DFT results

According to RPBE on r2SCAN geometries, beryllium diffusing by the vacancy mechanism in nickel disilicide (No. 225) (substituting for Si, as a complex with a vacant Si site) (remark: not checked against measurements) has a vacancy–solute binding energy, positive for attraction of -0.16 eV.
According to DFT-r2SCAN, iron diffusing by the vacancy mechanism in titanium (No. 194) (substituting for Ti, as a complex with a vacant Ti site) (remark: not checked against measurements) has a vacancy–solute binding energy, positive for attraction of 0.14 eV.
According to optB86b-vdW on r2SCAN geometries, Cu migration by the vacancy mechanism in Mo3Si (Pm-3n) (on Mo's site, paired with a vacancy of Mo) (remark: not checked against measurements) has a vacancy–solute binding energy, positive for attraction of 0.60 eV.
According to PBEsol on r2SCAN geometries, antimony diffusing by the vacancy mechanism in tantalum hemicarbide (No. 164) (substituting for Ta, as a complex with a vacant Ta site) (remark: not checked against measurements) has a vacancy–solute binding energy, positive for attraction of 1.88 eV.
At the PBEsol on r2SCAN geometries level, Mo migration by the vacancy mechanism in IrSi (Pnma) (on Ir's site, paired with a vacancy of Ir, axes b < a < c) (remark: not checked against measurements) shows a vacancy–solute binding energy, positive for attraction of 0.16 eV.
According to optB86b-vdW on r2SCAN geometries, molybdenum diffusing by the vacancy mechanism in Ta2AlC (No. 194) (substituting for Al, as a complex with a vacant Al site) (remark: not checked against measurements) has a vacancy–solute binding energy, positive for attraction of -0.03 eV.
According to optB86b-vdW on r2SCAN geometries, scandium diffusing by the vacancy mechanism in ditantalum nitride (No. 162) (substituting for Ta, as a complex with a vacant Ta site) (remark: not checked against measurements) has a vacancy–solute binding energy, positive for attraction of -0.01 eV.
At the RPBE on r2SCAN geometries level, potassium diffusing by the vacancy mechanism in Ti2AlC (No. 194) (substituting for Al, as a complex with a vacant Al site) (remark: not checked against measurements; a structure wasn't relaxed in its final electronic state) shows a vacancy–solute binding energy, positive for attraction of 0.27 eV.
According to PBEsol on r2SCAN geometries, iridium diffusing by the vacancy mechanism in titanium monosilicide (No. 62) (replacing titanium, paired with a titanium vacancy, with b < c < a) (remark: not checked against measurements) has a vacancy–solute binding energy, positive for attraction of 0.53 eV.
At the RPBE on r2SCAN geometries level, palladium diffusing by the vacancy mechanism in Mo3Al (No. 223) (substituting for Mo, as a complex with a vacant Mo site) (remark: not checked against measurements) shows a vacancy–solute binding energy, positive for attraction of 0.97 eV.
At the RPBE on r2SCAN geometries level, silver diffusing by the vacancy mechanism in rhodium silicide (No. 62) (substitutional on the Rh site, paired with a Rh vacancy, b < a < c setting) (remark: not checked against measurements) shows a vacancy–solute binding energy, positive for attraction of 0.35 eV.
At the DFT-r2SCAN level, Be migration by the vacancy mechanism in MoC (P-6m2) (on C's site, paired with a vacancy of C) (remark: not checked against measurements) shows a vacancy–solute binding energy, positive for attraction of 0.45 eV.
According to PBEsol on r2SCAN geometries, Bi migration by the vacancy mechanism in RhAl (Pm-3m) (on Rh's site, paired with a vacancy of Rh) (remark: not checked against measurements; may not be converged with the cell's size) has a vacancy–solute binding energy, positive for attraction of 0.39 eV.
At the PBEsol on r2SCAN geometries level, Cd migration by the vacancy mechanism in Ni2Al3 (P-3m1) (on Al's site, paired with a vacancy of Al) (remark: not checked against measurements; the host rearranges differently round the pair and the lone vacancy; in the lowest pair an atom of Ni has filled the Al vacancy and left its own site empty) shows a vacancy–solute binding energy, positive for attraction of 0.46 eV.
According to PBEsol on r2SCAN geometries, yttrium diffusing by the vacancy mechanism in tantalum disilicide (No. 180) (substituting for Ta, as a complex with a vacant Ta site) (remark: not checked against measurements) has a vacancy–solute binding energy, positive for attraction of 0.22 eV.
According to DFT-r2SCAN, beryllium diffusing by the vacancy mechanism in titanium mononitride (No. 225) (substituting for Ti, as a complex with a vacant Ti site) (remark: not checked against measurements) has a vacancy–solute binding energy, positive for attraction of 0.13 eV.
According to PBEsol on r2SCAN geometries, osmium diffusing by the vacancy mechanism in niobium mononitride (No. 187) (substituting for Nb, as a complex with a vacant Nb site) (remark: not checked against measurements) has a vacancy–solute binding energy, positive for attraction of 1.33 eV.
At the optB86b-vdW on r2SCAN geometries level, germanium diffusing by the vacancy mechanism in niobium diboride (No. 191) (substituting for Nb, as a complex with a vacant Nb site) (remark: not checked against measurements) shows a vacancy–solute binding energy, positive for attraction of 0.13 eV.
At the DFT-r2SCAN level, tin diffusing by the vacancy mechanism in purple gold (No. 225) (substituting for Al, as a complex with a vacant Al site) (remark: not checked against measurements) shows a vacancy–solute binding energy, positive for attraction of 0.33 eV.
According to DFT-r2SCAN, antimony diffusing by the vacancy mechanism in RuTi (No. 221) (substituting for Ru, as a complex with a vacant Ru site) (remark: not checked against measurements; a structure wasn't relaxed in its final electronic state) has a vacancy–solute binding energy, positive for attraction of 0.40 eV.
At the DFT-r2SCAN level, Rh migration by the vacancy mechanism in V2N (P-31m) (on V's site, paired with a vacancy of V) (remark: not checked against measurements) shows a vacancy–solute binding energy, positive for attraction of 0.49 eV.
According to DFT-r2SCAN, Ir migration by the vacancy mechanism in RuAl (Pm-3m) (on Ru's site, paired with a vacancy of Ru) (remark: not checked against measurements) has a vacancy–solute binding energy, positive for attraction of 0.04 eV.
At the optB86b-vdW on r2SCAN geometries level, Ta migration by the vacancy mechanism in Mo2C (Pbcn) (on Mo's site, paired with a vacancy of Mo, axes a < c < b) (remark: not checked against measurements) shows a vacancy–solute binding energy, positive for attraction of 0.02 eV.
At the DFT-r2SCAN level, zirconium diffusing by the vacancy mechanism in niobium disilicide (No. 180) (substituting for Nb, as a complex with a vacant Nb site) (remark: not checked against measurements) shows a vacancy–solute binding energy, positive for attraction of 0.14 eV.